We ran PBEsol on r2SCAN geometries on Li diffusing by the vacancy mechanism in cubic CoSi2 (cobalt disilicide) in Fm-3m, #225 (substitutional on the Si site, paired with V_Si) (remark: the same calculation in r2SCAN missed its lab check; an upper bound; a lower path may be missing) and found that its activation energy for diffusion with a frozen-in vacancy concentration is 1.45 eV.

When an O atom (bonded to 1 In, 1 Ga and 1 Zn; 3.32 Å from the defect) at an O vacancy (charge +2; the missing O was bonded to 1 In, 2 Ga and 1 Zn; nearest metals Ga at 2.3 Å, In at 2.4 Å, Ga at 2.5 Å, Ga at 2.8 Å and Zn at 2.9 Å) in amorphous InGaZnO4 is calculated with LAK on r2SCAN geometries (remark: such values missed their lab check; a learned potential made the glass), the electric quadrupole coupling constant C_Q of the O-17 nucleus is 4.82 MHz.